First-principles data

As2CoCr (Pmn2_1, No. 31) / HSEsol / density of states within about 0.4 eV of the Fermi level: 0.305 states/eV per atom / spin polarisation near the Fermi level: 31.52 % / largest spin moment on one atom: 2.906 μB
NbS8W3 (Pm, No. 6) / v2-sregTM / density of states within about 0.4 eV of the Fermi level: 0.277 states/eV per atom
F6LiSrZn (P312, No. 149) / SOGGA11 / density of states within about 0.4 eV of the Fermi level: 0.661 states/eV per atom
Zr2AlC (R-3m), neutral Zr-on-Al antisite, 28-atom cell / HISS / density of states within about 0.4 eV of the Fermi level: 0.379 states/eV per atom
CHf2N5Nb4 (P3m1, No. 156) / SCAN+rVV10 / density of states within about 0.4 eV of the Fermi level: 0.299 states/eV per atom
RuSb(010) surface (Pnma, No. 62), 5.7 Å thick film / HSE06 / density of states within about 0.4 eV of the Fermi level: 0.634 states/eV per atom
A15 Cr3Ge, Al_Cr, 1/24 substitution / LDA / density of states within about 0.4 eV of the Fermi level: 0.778 states/eV per atom
URhGa5 (P4/mmm) / mBEEF / density of states within about 0.4 eV of the Fermi level: 0.886 states/eV per atom
C5Ge2Si7 (I-4m2, No. 119), Bi_Si (site 4 of 4), doped with 7.14% bismuth / v2-sregTM / density of states within about 0.4 eV of the Fermi level: 0.200 states/eV per atom
ordered Ta1.5Nb0.5TiC3 (P3m1, No. 156) / HSE06 / density of states within about 0.4 eV of the Fermi level: 0.274 states/eV per atom
MnFe2Si (Fm-3m), Bi substituting for Fe, 1 in 16 / PBEsol / density of states within about 0.4 eV of the Fermi level: 0.889 states/eV per atom / spin polarisation near the Fermi level: 68.68 % / net spin moment of the cell: 27.01 μB / largest spin moment on one atom: 2.429 μB
GeNb2Ta3 (Cmmm, No. 65) / r2SCAN / density of states within about 0.4 eV of the Fermi level: 0.713 states/eV per atom / energy of mixing from Nb5Ge and Ta5Ge in the Cmmm structure: 3.374 meV/atom